DFT results

With r2SCAN+rVV10, we obtain for Ta2Te3 in C2/m (at T = 600 K) a median vg of heat-carrying phonons along the direction of lowest κ of 1.2 km/s and a median phonon scattering time for heat-carrying modes in the direction of poorest heat conduction of 38 ps.